DFT results

According to RPBE on rescaled r2SCAN geometries, an isolated 1.86 nm thick (110) slab of ruthenium monosilicide (RuSi) in Pm3̄m (number of atomic layers N = 9) (remark: not checked against measurements) has an energy ΔE above the bulk crystalline phase (T = 0 K) of 0.122 eV per atom and a surface excess energy based on nominal area at 0 K of 1.43 J/m2.
At the r2SCAN meta-GGA level, an isolated 1.87 nm thick (110) slab of osmium monosilicide (OsSi) in Pm3̄m (number of atomic layers N = 9) (remark: not checked against measurements) shows an energy ΔE above the bulk crystalline phase (T = 0 K) of 0.158 eV per atom and a surface excess energy based on nominal area at 0 K of 1.87 J/m2.
At the RPBE on rescaled r2SCAN geometries level, a free-standing 1.2 nm thick (10-10) film of TaSi2 in P6222 (17 atomic layers, both faces Si-terminated and cut 0.66 Å above the next Si layer) (remark: not checked against measurements) shows an energy ΔE above the bulk crystal at T = 0 K with diamond-phase Si as the reservoir for atoms in excess of stoichiometry of 0.276 eV per atom and a nominal-area surface energy γ (0 K, excess atoms at the chemical potential of bulk Si in the diamond structure) of 1.80 J/m2.
At the r2SCAN meta-GGA level, an isolated 1.6 nm thick (110) slab of ditantalum silicide (Ta₂Si) in I4/mcm (15 atomic layers thick, Ta surface and Si subsurface layers on each side, 0.75 Å apart before relaxation) (remark: not checked against measurements) shows an energy ΔE above the bulk crystal at T = 0 K with diamond-phase Si as the reservoir for atoms in excess of stoichiometry of 0.261 eV per atom and a nominal-area surface energy γ (0 K, excess atoms at the chemical potential of bulk Si in the diamond structure) of 2.08 J/m2.
At the r2SCAN meta-GGA level, a free-standing [110] NW (diameter 1.57 nm) of tantalum phosphide (TaP) in I4₁md (modeled as a periodic Ta₂₉P₂₉ cell of 58 atoms) (remark: not checked against measurements; partly reconstructed from the ideal cut; magnetic here, unlike the bulk, perhaps spuriously) shows an energy ΔE above the bulk crystalline phase (T = 0 K) of 0.626 eV per atom and a surface excess energy based on nominal area at 0 K of 2.50 J/m2.
According to r2SCAN meta-GGA, a free-standing 0.61 nm thick (11-20) film of Cu2Al3 in P-3m1 (3 atomic layers) (remark: not checked against measurements) has an energy ΔE above the bulk crystalline phase (T = 0 K) of 0.332 eV per atom and a surface excess energy based on nominal area at 0 K of 1.13 J/m2.
At the PBEsol on rescaled r2SCAN geometries level, a free-standing 4.88 nm thick (100) film of PtAl in P213 (40 atomic layers, both faces Al/Pt-terminated and cut 0.92 Å above the next Al/Pt layer) (remark: not checked against measurements) shows an energy ΔE above the bulk crystalline phase (T = 0 K) of 0.061 eV per atom and a surface excess energy based on nominal area at 0 K of 1.64 J/m2.